DFT results

* amorphous In-Zn-O with In:Zn = 1:1, Zn atom (bonded to 4 O; 3.96 Å from the defect) at an O vacancy (charge +2; the missing O was bonded to 4 In; nearest metals In at 1.7 Å, In at 2.5 Å, In at 2.7 Å, In at 2.7 Å and Zn at 3.5 Å): DFT (r2SCAN) (remark: such values missed their lab check; a learned potential made the glass; the structure isn't a minimum in HSE06) C_Q (e²qQ/h) of ⁶⁷Zn -17.2 MHz, quadrupolar asymmetry 0.53
* amorphous Ga-Zn-O with Ga:Zn = 2:1, Zn atom (bonded to 3 O; 3.69 Å from the defect) at interstitial H (charge -1; as a hydroxyl; nearest metals Ga at 2.4 Å, Ga at 2.6 Å, Ga at 2.8 Å, Ga at 2.9 Å and Ga at 3.1 Å): HSE06 on r²SCAN geometries (remark: such values missed their lab check; a learned potential made the glass; metals trap two of the electrons) C_Q (e²qQ/h) of ⁶⁷Zn 50.9 MHz
* amorphous In-Zn oxide (In:Zn = 1:3), Zn atom (bonded to 4 O; 3.94 Å from the defect) at an O vacancy holding one H (charge -1; as H on metal; the missing O was bonded to 2 In and 2 Zn; nearest metals Zn at 1.9 Å, In at 1.9 Å, Zn at 2.1 Å, In at 2.4 Å and Zn at 2.7 Å): LAK on r²SCAN geometries (remark: such values missed their lab check; a learned potential made the glass; it may ionize in a larger cell; metals trap two of the electrons, and in HSE06 such forms are almost never as stable as charge +1) C_Q (e²qQ/h) of ⁶⁷Zn -12.2 MHz
* amorphous Ga-Zn oxide (Ga:Zn = 1:5), Zn atom (neighbours O at 1.96, 1.97 and 2.15 Å; H at 1.65 Å; nearest metal Zn at 2.80 Å; 1.65 Å from the defect) at an O vacancy holding one H (charge -1; as H on metal; the missing O was bonded to 4 Zn; nearest metals Zn at 1.6 Å, Zn at 1.8 Å, Zn at 2.1 Å, Zn at 2.3 Å and Zn at 3.1 Å): LAK on r²SCAN geometries (remark: such values missed their lab check; a learned potential made the glass; it may ionize in a larger cell; metals trap two of the electrons, and in HSE06 such forms are almost never as stable as charge +1) C_Q (e²qQ/h) of ⁶⁷Zn 25.5 MHz, quadrupolar asymmetry 0.71
* amorphous indium gallium zinc oxide with an atomic ratio of In:Ga:Zn = 2:1:3, Zn atom (bonded to 4 O and 1 H; to 5 O without the defect; 2.02 Å from the defect) at an O vacancy with one H 3.7 Å away (charge +1; as H on metal; the missing O was bonded to 3 In and 2 Zn; the metals nearest to the vacant site are Zn at 2.2 Å, In at 2.2 Å, In at 2.3 Å, In at 2.5 Å and Zn at 2.5 Å): HSE06 on r²SCAN geometries (remark: such values missed their lab check; a learned potential made the glass) C_Q (e²qQ/h) of ⁶⁷Zn -28.6 MHz
* amorphous indium gallium zinc oxide with an atomic ratio of In:Ga:Zn = 1:3:2, Zn atom (bonded to 5 O; to 4 O without the defect; 3.70 Å from the defect) at an O vacancy holding one H (charge +1; as H on metal; the missing O was bonded to 2 Ga and 1 Zn; nearest metals Ga at 1.8 Å, Zn at 2.0 Å, Ga at 2.8 Å, Zn at 3.3 Å and Ga at 3.5 Å): LAK on r²SCAN geometries (remark: such values missed their lab check; a learned potential made the glass; includes a lasting rearrangement of the glass) C_Q (e²qQ/h) of ⁶⁷Zn -19.8 MHz
* amorphous indium gallium zinc oxide with an atomic ratio of In:Ga:Zn = 2:1:2, Zn atom (bonded to 4 O at 1.87 to 2.17 Å), defect-free, quenched sample 6: LAK on r²SCAN geometries (remark: such values missed their lab check; a learned potential made the glass) C_Q (e²qQ/h) of ⁶⁷Zn 34.0 MHz
* amorphous In-Zn-O with In:Zn = 2:1, Zn atom (bonded to 5 O; to 4 O without the defect; 3.49 Å from the defect) at an O vacancy (charge 0; the missing O was bonded to 3 In; nearest metals In at 1.3 Å, In at 1.7 Å, In at 3.4 Å, Zn at 3.5 Å and In at 3.5 Å): DFT (r2SCAN) (remark: such values missed their lab check; a learned potential made the glass; the structure isn't a minimum in HSE06; it may ionize in a larger cell; includes a lasting rearrangement of the glass) C_Q (e²qQ/h) of ⁶⁷Zn -20.5 MHz, quadrupolar asymmetry 0.56
* amorphous indium gallium zinc oxide with an atomic ratio of In:Ga:Zn = 5:1:3, Zn atom (bonded to 4 O; 3.90 Å from the defect) at an O vacancy with one H 3.0 Å away (charge -1; as H on metal; the missing O was bonded to 1 Ga and 2 Zn; the metals nearest to the vacant site are Ga at 1.6 Å, Zn at 1.7 Å, Zn at 2.0 Å, Zn at 3.0 Å and Zn at 3.2 Å): DFT (r2SCAN) (remark: such values missed their lab check; a learned potential made the glass; it may ionize in a larger cell; metals trap two of the electrons, and in HSE06 such forms are almost never as stable as charge +1) C_Q (e²qQ/h) of ⁶⁷Zn 22.7 MHz, quadrupolar asymmetry 0.64
* amorphous indium gallium zinc oxide with an atomic ratio of In:Ga:Zn = 1:3:6, Zn atom (bonded to 4 O; 3.48 Å from the defect) at interstitial H (charge -1; as a hydroxyl; nearest metals Zn at 2.4 Å, Ga at 2.4 Å, Ga at 2.6 Å, Ga at 2.8 Å and Zn at 3.1 Å): DFT (r2SCAN) (remark: such values missed their lab check; a learned potential made the glass; metals trap two of the electrons, and in HSE06 such forms are almost never as stable as charge +1) C_Q (e²qQ/h) of ⁶⁷Zn -19.4 MHz, quadrupolar asymmetry 0.56
* amorphous In-Zn-O with In:Zn = 1:2, Zn atom (bonded to 5 O; 3.22 Å from the defect) at interstitial H (charge -1; as H on metal; nearest metals Zn at 1.9 Å, In at 1.9 Å, Zn at 1.9 Å, Zn at 3.2 Å and Zn at 3.2 Å): DFT (r2SCAN) (remark: such values missed their lab check; a learned potential made the glass; usually not the lowest form at this charge; includes a lasting rearrangement of the glass) C_Q (e²qQ/h) of ⁶⁷Zn 17.1 MHz, quadrupolar asymmetry 0.42
* amorphous indium gallium zinc oxide with an atomic ratio of In:Ga:Zn = 1:1:2, Zn atom (bonded to 5 O at 2.01 to 2.28 Å), defect-free, quenched sample 8: r²SCAN with semicore states (remark: such values missed their lab check; a learned potential made the glass) C_Q (e²qQ/h) of ⁶⁷Zn 9.7 MHz
* amorphous Ga-Zn-O with Ga:Zn = 1:2, Zn atom (bonded to 4 O; 3.96 Å from the defect) at an O vacancy with one H 3.8 Å away (charge -1; as H on metal; the missing O was bonded to 2 Ga and 1 Zn; the metals nearest to the vacant site are Zn at 1.7 Å, Ga at 1.8 Å, Zn at 2.1 Å, Zn at 2.4 Å and Zn at 2.8 Å): HSE06 on r²SCAN geometries (remark: such values missed their lab check; a learned potential made the glass; metals trap two of the electrons, and in HSE06 such forms are almost never as stable as charge +1) C_Q (e²qQ/h) of ⁶⁷Zn 16.2 MHz
* amorphous indium gallium zinc oxide with an atomic ratio of In:Ga:Zn = 1:1:4, Zn atom (bonded to 4 O; 2.48 Å from the defect) (the lower in coupling of 2 such) at interstitial H (charge -1; as a hydroxyl; nearest metals Zn at 2.5 Å, Zn at 2.5 Å, Zn at 2.5 Å, Zn at 2.8 Å and Ga at 3.2 Å): HSE06 on r²SCAN geometries (remark: such values missed their lab check; a learned potential made the glass; it may ionize in a larger cell; metals trap two of the electrons, and in HSE06 such forms are almost never as stable as charge +1) C_Q (e²qQ/h) of ⁶⁷Zn -16.8 MHz
* amorphous In-Zn-O with In:Zn = 1:5, Zn atom (with a share of the trapped electrons; neighbours O at 1.93, 1.99 and 2.00 Å; nearest metal Zn at 2.43 Å; 2.31 Å from the defect) at interstitial H (charge -1; as a hydroxyl; nearest metals Zn at 2.0 Å, Zn at 2.3 Å, Zn at 2.5 Å, Zn at 2.5 Å and Zn at 2.8 Å): LAK on r²SCAN geometries (remark: such values missed their lab check; a learned potential made the glass; it may ionize in a larger cell; metals trap two of the electrons, and in HSE06 such forms are almost never as stable as charge +1) C_Q (e²qQ/h) of ⁶⁷Zn 9.8 MHz, quadrupolar asymmetry 0.44
* amorphous Ga-Zn oxide (Ga:Zn = 1:1), Zn atom (bonded to 4 O at 1.88 to 2.12 Å), defect-free, quenched sample 8: r²SCAN with semicore states (remark: such values missed their lab check; a learned potential made the glass) C_Q (e²qQ/h) of ⁶⁷Zn -26.5 MHz